Calculated properties

a-Ga-Zn-O (cation ratio Ga:Zn = 2:1), O atom (bonded to 2 Ga and 2 Zn; 2.87 Å from the defect) at an O vacancy (charge +2; the missing O was bonded to 3 Ga; nearest metals Ga at 2.3 Å, Ga at 2.4 Å, Ga at 2.7 Å, Zn at 2.9 Å and Ga at 3.1 Å) by r2SCAN meta-GGA (remark: not checked against measurements; a learned potential made the glass; includes a lasting rearrangement of the glass; without the cell's charged background, about 0.2 eV higher per unit of positive charge; with the core hole its sign may differ) => initial-state O 1s binding-energy shift (relative to its element's mean in the defect-free film) 0.43 eV, initial-state O 1s binding-energy shift (relative to the same atom without the defect) 0.16 eV
gaseous BMe(NMe2)2, name: bis(dimethylamino)(methyl)borane by G0W0@ωB97X-D3(BJ)//ωB97X-D3(BJ) => binding energy of occupied level 7 (counted from the highest, with levels of like energy grouped) 13.7 eV, binding energy of occupied level 8 (counted from the highest, with levels of like energy grouped) 13.9 eV, binding energy of occupied level 9 (counted from the highest, with levels of like energy grouped) 13.9 eV, binding energy of occupied level 10 (counted from the highest, with levels of like energy grouped) 14.7 eV, binding energy of occupied level 11 (counted from the highest, with levels of like energy grouped) 15.4 eV, binding energy of occupied level 12 (counted from the highest, with levels of like energy grouped) 15.6 eV
In-Ga-Zn oxide (amorphous, 1:1:2 metal atomic ratio), In atom (bonded to 5 O; 2.70 Å from the defect) at interstitial H (charge +1; as a hydroxyl; nearest metals Zn at 2.5 Å, Zn at 2.5 Å, In at 2.7 Å, In at 2.7 Å and In at 2.7 Å) by LAK on r²SCAN geometries (remark: such values missed their lab check, which had only other elements; a learned potential made the glass; includes a lasting rearrangement of the glass) => quadrupole coupling C_Q of ¹¹⁵In -257 MHz
antipolar o-Hf0.25Zr0.75O2 (Pbca) with 6.25% La cation substitution compensated by 1.56% vacancies on the O sublattice, unstressed, disorder represented by a single Zr23Hf7La2O63 quasirandom cell by r²SCAN+rVV10 => mean Bader charge of La 2.14 e, mean Bader charge of Zr 2.68 e, mean Bader charge of Hf 2.72 e, mean Bader charge of O -1.35 e